## H₅AsP₂O₁₀ (P1̄)
DFT (LDA) results
energy of mixing from H5As3O10 and H5P3O10 in the P-1 structure: -42.31 meV/atom